First-principles data

crystal, space group, system, theory, remark, defect formation energy [eV]
Sr2Cu4Ga3Sn, P-4m2, "neutral Cu vacancy (site 1 of 3), 30-atom cell, from the pure elements", SOGGA, doubtful: it includes the strain energy of another functional's geometry, 0.71
LaPtAlSi2, I4mm, "neutral La vacancy, 45-atom cell, from the pure elements", r²SCAN, -, 4.09